With PBE, we obtain for ZrYAs (space group P4/nmm) an E_form of -1.01 eV/atom. With r2SCAN, we obtain for ZnMoO4·H2O (space group Fddd) an electron self-trapping energy of 0.72 eV, an electron polaron level below the CBM of 1.81 eV and a depth of the self-trapped electron level on Mo of 1.81 eV. Calculations on SrNdNi2 (space group R3m) with r2SCAN yield a calculated density of 5.42 g/cm³, a formation energy with respect to competing phases of 38 meV atom⁻¹ and a D(E_F) of 0.70 per eV per atom. With our DFT code (PBEsol), we obtain for MgO: MgO with 1 C, 2 O, 1 Ti and 1 H added, and 1 Mg removed, in charge state +1, structure bfb425 an E − E_initial of -0.30 eV. Calculations on Si: the Si(001) surface with 6 O added, structure 91d34a with our DFT code (PBEsol) yield an E − E_initial of -6.24 eV. Calculations on the (0001) surface of TiZr3CsN5 (space group R3m) with r2SCAN+rVV10 yield an E_surf of 0.24 J/m2. Calculations on the He interstitial in Al3CuNi (space group P3m1) with r2SCAN yield a binding energy of a single interstitial He atom of -1.64 eV, a relaxation volume of one He interstitial of 4.2 Å³ and a He-induced change in net cell magnetic moment (one atom added) of 0.00 μ_B. With r2SCAN, we obtain for Hf2IrAl3 (space group R-3m) an E_form of -0.78 eV/atom. With r2SCAN+rVV10, we obtain for PbPt2Ac (space group Imma) a V/N of 24.8 Å³ per atom. With r2SCAN, we obtain for RbK2GdV2O8 (space group P-3m1) (remark: the magnetic order is undecided) a largest atomic magnetic moment of 6.85 μ_B, a saturation magnetization of 0.34 T and a FM stabilisation energy against the most favourable competing order of 0.0 meV per magnetic atom. Calculations on the (111) surface of PdPb2 (space group Fm-3m) with r2SCAN+rVV10 yield an E_surf of 0.65 J/m2. Calculations on Al-doped 4H-SiC (10^17.5 cm⁻³) grown at 2200 °C with an anion share of 1 with our DFT code (r2SCAN) yield a log₁₀(p/cm⁻³) of 17.09, a decimal logarithm of the compensation charge density in cm⁻³ of 13.72 and a supersaturation Δμ of -2.24 eV. With r2SCAN, we obtain for BiAl5Mn4 (space group P4/nmm) a V/N of 16.5 Å³ per atom. Calculations on the H interstitial in Pd8RhB (space group P-31m) with r2SCAN yield a binding energy of a single interstitial H atom of 0.12 eV, a relaxation volume of one H interstitial of 3.4 Å³ and a H-induced change in net cell magnetic moment (one atom added) of -0.92 μ_B. Calculations on Ca26AgS27 (space group I4/mmm) with r2SCAN yield a computed E_g of 0.24 eV. With VASP (PBEsol with hybrid band edges), we obtain for GeSi:Ga (50% Si, N_Ga = 10^19.85 cm⁻³, T_growth = 900 °C) a log₁₀(p/cm⁻³) of 19.85, an E_A − E_V of 0.0256 eV and a supersaturation Δμ of -0.198 eV. Calculations on SiHMe2(OiPr), 210 °C with B3LYP-D3(BJ) yield a transition-state energy on oxide of 0.81 eV and a reaction energy ΔE on oxide of -0.26 eV. Calculations on NaBaSrPt (space group P3m1) with r2SCAN+rVV10 yield an E_form of -0.45 eV/atom. With r2SCAN, we obtain for potassium pentafluorotellurate (KTeF5) (space group Pbcm) a computed E_g of 5.95 eV. With r2SCAN+rVV10, we obtain for PaAg3Te4 (space group P-43m) a magnetic moment of 0.00 μ_B/atom. Calculations on BaInGaO4 (space group Pnma) with r2SCAN+rVV10 yield a magnetic moment of 0.00 μ_B/atom. Calculations on ScSrSb (space group I4/mmm) (face: (0 0 1)) with a learned potential, on slabs that it relaxed and DFT didn't yield a mean surface energy γ of the equilibrium morphology (slabs relaxed by ML force field, not by DFT) of 0.70 J/m2, a fractional contribution of the dominant facet family to the Wulff surface area, using MLFF-relaxed rather than DFT-relaxed slabs of 41 %, a Wulff shape flatness (MLIP-relaxed slabs, no DFT relaxation) of 1.77, an elongation of the Wulff construction from slabs optimized with a machine learning interatomic potential but not with DFT of 1, a sphericity of the equilibrium crystal shape from slabs relaxed with a machine-learning potential rather than DFT of 0.87 and an A({001})/A_total in the Wulff construction (slabs relaxed by MLIP only, not DFT) of 41 %. With r2SCAN+rVV10, we obtain for the (010) surface of LaIrSb (space group Pnma) an E_surf of 1.26 J/m2. Calculations on the (001) surface of BiAgBa (space group P4/nmm) with r2SCAN+rVV10 yield a workfunction of 2.23 eV.